{"formula": "HfNa2I6", "case": "2D form", "xc": "r²SCAN", "EA [eV]": 4.0}
{"formula": "SrO3", "sg": "Aea2, No. 41", "case": "(100) surface plane, thickness t = 8.8 Å", "xc": "GGA-PBEsol", "EA [eV]": 1.9}